CaAl$_{2}$Sb$_{2}$O$_{7}$ (R32)
functional: r2SCAN
density: 4.10 g/cm³
energy above competing phases: 52 meV/atom
cohesive energy: 5.35 eV/atom

KNa$_{2}$Bi (Fm$\bar{3}$m)
functional: PBE
density: 3.86 g/cm³
energy above competing phases: 0 meV/atom
cohesive energy: 1.79 eV/atom
states at Fermi level: 0.003 per eV per atom

Cu$_{3}$Ga$_{4}$AlO$_{12}$ (R3)
functional: r2SCAN
density: 6.05 g/cm³
cohesive energy: 4.66 eV/atom

tetragonal PdBi$_{2}$
functional: PBE
density: 11.39 g/cm³
energy above competing phases: 29 meV/atom
cohesive energy: 3.13 eV/atom
states at Fermi level: 0.45 per eV per atom
experiment: density = 11.87 g/cm³ (β, X-ray density)

Ca$_{2}$NiZn$_{6}$ (R$\bar{3}$m)
functional: PBE
density: 5.47 g/cm³
energy above competing phases: 31 meV/atom
cohesive energy: 1.94 eV/atom
states at Fermi level: 0.57 per eV per atom

Ca$_{5}$Rh$_{9}$B$_{2}$Bi$_{2}$ (P$\bar{6}$m2)
functional: r2SCAN
density: 8.23 g/cm³
energy above competing phases: 1 meV/atom
cohesive energy: 4.84 eV/atom
states at Fermi level: 0.53 per eV per atom

Ta2ReCo (Fm-3m)
functional: r2SCAN
density: 16.25 g/cm³
energy above competing phases: 41 meV/atom
cohesive energy: 7.36 eV/atom
states at Fermi level: 0.33 per eV per atom

Na$_{2}$HfI$_{6}$ (I4/m)
functional: r²SCAN+rVV10
density: 4.56 g/cm³
cohesive energy: 3.12 eV/atom

Tl2O (R-3m)
functional: r²SCAN+rVV10
density: 10.36 g/cm³
energy above competing phases: -85 meV/atom
cohesive energy: 3.20 eV/atom
experiment: density = 10.36 g/cm³ (rhombohedral), cohesive energy = 2.69 eV per atom (heats of formation)

ScPtCu (P$\bar{6}$2m)
functional: r2SCAN
density: 10.11 g/cm³
energy above competing phases: 80 meV/atom
cohesive energy: 5.33 eV/atom
states at Fermi level: 0.54 per eV per atom

Th$_{3}$Ge$_{2}$Se$_{2}$ (I2$_{1}$3)
functional: r2SCAN
density: 9.29 g/cm³
energy above competing phases: 4 meV/atom
cohesive energy: 5.77 eV/atom
states at Fermi level: 0.186 per eV per atom

Cs$_{2}$LiYP$_{2}$ (P$\bar{4}$m2)
functional: r2SCAN
density: 3.79 g/cm³
energy above competing phases: -1 meV/atom
cohesive energy: 3.25 eV/atom